1. hexagonal dinickel silicide: r2SCAN G 68 GPa, E-modulus 185 GPa; vs lab value: Ni2Si (Pnma): Young's modulus 160.88 GPa
2. orthorhombic Al3Zn3Ti2 [No. 47]: r2SCAN+rVV10 G 88 GPa, E-modulus 212 GPa
3. Ca(N3)2 [Fddd]: r2SCAN+rVV10 G 27 GPa, E-modulus 70 GPa
4. rhombohedral TaLiTeO6 [No. 146]: r2SCAN+rVV10 G 110 GPa, E-modulus 256 GPa
5. triclinic AlAg9S6 [No. 1]: r2SCAN G 12 GPa, E-modulus 34 GPa
6. Ba2GdO4 [I4/mmm]: r2SCAN G 43 GPa, E-modulus 110 GPa
7. tetragonal ZnMgO2 [No. 122]: r2SCAN G 45 GPa, E-modulus 123 GPa
8. hexagonal SnAg7 [No. 187]: r2SCAN+rVV10 G 31 GPa, E-modulus 83 GPa
9. tetragonal Ta3Te2 [No. 139]: r2SCAN+rVV10 G 33 GPa, E-modulus 86 GPa
10. triclinic Fe2Li6O7 [No. 2]: r2SCAN+U G 63 GPa, E-modulus 153 GPa
11. orthorhombic GaDy4S2 [No. 63]: r2SCAN G 41 GPa, E-modulus 104 GPa
12. Sr4(CN2)N2 [Pnma]: r2SCAN G 21 GPa, E-modulus 55 GPa
13. Zn4Ge2O7(O3) [Imm2]: r2SCAN G 27 GPa, E-modulus 74 GPa
14. monoclinic UFeSr2O6 [No. 14]: r2SCAN+U G 65 GPa, E-modulus 171 GPa
15. Sc3Sn [P63/mmc]: r2SCAN G 42 GPa, E-modulus 105 GPa
16. Ca2PtGe3 [P6/mmm]: r2SCAN G 45 GPa, E-modulus 111 GPa
17. tetragonal Ir2WMg [No. 123]: r2SCAN G 131 GPa, E-modulus 325 GPa
18. Cu4TiTe4 [I-42m]: r2SCAN+rVV10 G 29 GPa, E-modulus 75 GPa
19. Th5Ge4S [I4/m]: r2SCAN G 52 GPa, E-modulus 132 GPa
20. FeNb3S6 [P6322]: r2SCAN G 58 GPa, E-modulus 142 GPa
21. BaCu2S2 [Pnma]: r2SCAN G 35 GPa, E-modulus 91 GPa
22. hexagonal Ti4C3S [No. 194]: r2SCAN G 166 GPa, E-modulus 398 GPa
23. tetragonal BaSe2S [No. 113]: r2SCAN+rVV10 G 22 GPa, E-modulus 54 GPa
24. trigonal dichromium carbide [No. 162]: r2SCAN G 123 GPa, E-modulus 294 GPa